{"formula": "tetragonal (P42/nmc) HfO2 with Y on 18.8% of the cation sites and compensating vacancies on 4.69% of the O sites", "case": "stress-free, one quasi-random Hf26Y6O61 cell", "xc": "HSE06 on r²SCAN+rVV10 geometries", "remark": "not checked against measurements; the tetragonal cell is distorted, and is tetragonal only on average; nearer to cubic than to tetragonal", "calculated band gap (counting any defect levels) [eV]": 5.85}
{"formula": "the gas-phase dissociative electron attachment e⁻ + Ga(EtCp)Me → Ga(EtCp) + CH3⁻", "xc": "PBE0-D3(BJ)//ωB97X-D3(BJ)", "remark": "not checked against measurements", "thermochemical threshold energy at 0 K [eV]": 0.43}
{"formula": "P replacing Mo at the (103)[010] STGB in C11b MoSi2", "case": "areal solute density 1/0.99 nm⁻²", "xc": "GGA-PBEsol", "remark": "not checked against measurements", "segregation energy from a substitutional site in bulk MoSi2 (negative if bound) (most stable site) [eV]": -1.40}
{"formula": "Ti(N(CH3)2)Cl2 adsorbed on Al-terminated γ-TiAl(110)", "xc": "rev-vdW-DF2", "shortest bond from adsorbate Ti to surface Ti [Å]": 2.77, "shortest bond from adsorbate Ti to surface Al [Å]": 2.80, "shortest bond from adsorbate N to surface Al [Å]": 1.99, "shortest bond from adsorbate Cl to surface Al [Å]": 2.46, "Ti-N bond length within the adsorbate [Å]": 2.10, "C-N bond length within the adsorbate [Å]": 1.48}
{"formula": "Pt_Ir defect 1.8 Å below the Ir(100) surface", "xc": "RPBE on rescaled rev-vdW-DF2 geometries", "remark": "the same calculation in rev-vdW-DF2 missed its lab check on pure metals; the real surface reconstructs, unlike this one", "substitution energy (Pt taken from solid Pt, Ir returned to solid Ir) [eV]": 0.35, "segregation energy (from the like site 3.8 Å deep, negative if this site is favored) [eV]": 0.17}
{"formula": "a-SiO2 (4.1 OH/nm²)", "case": "reaction OH* + PhPO3H2 → C6H6O3P* + H2O (PhPO3H2 = phenylphosphonic acid), 10 Pa gas pressure, 1.45 nm² cell", "xc": "transition-state theory on rev-vdW-DF2//r²SCAN+rVV10", "remark": "this method missed its lab check on sticking probabilities; one patch of a glass that a learned potential made; the slab has a lower form", "log10 of the net rate per site in s⁻¹, ignoring competing reactions (150 °C)": 3.3, "log10 of the net rate per site in s⁻¹, ignoring competing reactions (250 °C)": 3.7, "log10 of the net rate per site in s⁻¹, ignoring competing reactions (350 °C)": 2.7, "log10 of the net rate per site in s⁻¹, ignoring competing reactions (450 °C)": 1.9}
{"formula": "Zn-Ta co-doped wurtzite AlN with 8.33% Zn and 4.17% Ta on the cation sites", "case": "stress-free, Al42Zn4Ta2N48 SQS supercell, one configuration", "xc": "HSE", "longitudinal sound speed along c at open circuit [km/s]": 9.70}
{"formula": "gas-phase dissociative ionization e⁻ + AlMe3(NH3) → AlMe2(NH3) + CH3⁺ + 2 e⁻", "xc": "B2GP-PLYP-D3(BJ)//ωB97X-D3(BJ)", "remark": "not checked against measurements", "thermochemical threshold energy at 0 K [eV]": 13.38}
{"formula": "vacuum-separated Hf0.5Zr0.5O2 (101) slab containing 5 cation planes and constructed from the tetragonal structure (space group P42/nmc)", "case": "indexed with a = 3.6 Å, b = 3.6 Å, c = 5.2 Å, alternating Hf/Zr planes, +1.5% in-plane biaxial strain, unpassivated", "xc": "r²SCAN+rVV10", "remark": "not checked against measurements; it may have no barrier to the lower form; only metastable; the k-mesh can miss a band edge", "ionisation energy (polarization's positive face) [eV]": 7.04, "ionisation energy (polarization's negative face) [eV]": 7.11, "electron affinity (polarization's positive face) [eV]": 2.68, "electron affinity (polarization's negative face) [eV]": 2.75, "calculated band gap (counting any surface states) [eV]": 4.36}
{"formula": "clean Cu(111) surface", "case": "RuO4 adsorbed on a full inhibitor layer of benzenethiol (bound by PhSH → C6H5S* + ½ H2; 5.4 per nm²), less one molecule per cell,, supercell area of 1.48 nm²", "xc": "transition-state theory on optB88-vdW//r²SCAN+rVV10", "remark": "not checked against measurements; it binds more strongly between the inhibitors; the adsorbed precursor is ionized, so this holds only at about one per cell; with estimated vibrations", "Arrhenius activation energy of molecular desorption (250 °C) [eV]": 0.73, "log10 of the rate constant of molecular desorption in s⁻¹ (150 °C)": 6.7, "log10 of the rate constant of molecular desorption in s⁻¹ (250 °C)": 8.4, "log10 of the rate constant of molecular desorption in s⁻¹ (350 °C)": 9.5}
{"formula": "Mo growth on Mo(110) by thermal ALD, half-cycle A: Mo(CH2CHCHCH2)3, half-cycle B: NH3", "case": "doses: 10 Pa for 2 s then 100 Pa for 10 s, with 5 s purges", "xc": "a mean-field microkinetic model on r²SCAN+rVV10//rev-vdW-DF2 (worse than guessing on published processes)", "remark": "this model missed its lab check; the precursor already loosens a ligand as it lands; the model has no sink for the precursor's carbon, so any that stays limits growth; no growth of Mo, with solid C favoured; that may be false, as this functional puts deposition too far uphill", "net Mo growth per cycle (300 °C) [atoms/nm²]": 0.00, "net Mo growth per cycle (400 °C) [atoms/nm²]": 0.00}
{"formula": "O + Ar system (two neutral atoms in free space)", "case": "in the lowest electronic state located", "xc": "scalar-relativistic r²SCAN", "highest occupied orbital energy (0.35 Å apart) [eV]": -2.34, "highest occupied orbital energy (0.4 Å apart) [eV]": -3.89, "highest occupied orbital energy (0.45 Å apart) [eV]": -4.06, "highest occupied orbital energy (0.5 Å apart) [eV]": -4.83, "highest occupied orbital energy (0.6 Å apart) [eV]": -5.31, "highest occupied orbital energy (0.7 Å apart) [eV]": -4.67}